Simulation summary

With r2SCAN on r2SCAN+rVV10 geometries, we obtain for a surface Ru atom (bonded to 9 Ru, and to N of the adsorbate; 0.1 Å above the adsorbate-free surface's top heavy atom; one of 2 alike) beside intact adsorbed Zr(NMe2)4 on clean Ru(0001) surface (surface concentration Γ = 0.99 nm⁻²) an initial-state Bader charge of Ru (no core hole) of -0.01 e and a Bader atomic charge q(Ru) in the core-hole final state, hole charge counted of -0.27 e.
With DFT (r2SCAN), we obtain for an extra Ru atom in organosilicate glass (SiCOH) with one methyl group to three Si (charge +1, mean over cells) (remark: the glass is a bond-switching model) a q_Bader(Ru) at the starting point of migration of 0.78 e, a total magnetic moment in the initial state of migration of 3 Bohr magnetons, a d_NN(Ru) in the initial state of migration of 2.19 angstrom and a glass strain energy at the initial minimum of the migration path of 0.42 eV.
Calculations on a surface Ru atom (bonded to 6 Al and 4 Ru, and to 2 C of the adsorbate; 0.1 Å above the adsorbate-free surface's top heavy atom; one of 2 alike) beside intact adsorbed benzotriazole on bare RuAl (110) substrate (surface concentration Γ = 1.00 nm⁻²) with r2SCAN on r2SCAN+rVV10 geometries yield an initial-state Bader charge of Ru (no core hole) of -1.45 e, a Bader atomic charge q(Ru) in the core-hole final state, hole charge counted of -1.36 e and a range (max − min) of Ru 3d5/2 shifts over like atoms in the initial-state approximation of 0.06 eV.
With DFT (r2SCAN), we obtain for Ru_N in TiAlN₂ (#141) (alloy with an ordered atomic arrangement) a Bader charge on Ru of -1.88 e, an atomic magnetic moment of ruthenium of 0.0 Bohr magnetons, a relaxation volume ΔV_rel of 17.8 Å3, a shortest ruthenium-aluminum distance of 2.17 angstrom, a shortest ruthenium-titanium distance of 2.17 angstrom and a shortest ruthenium-nitrogen distance of 2.23 angstrom.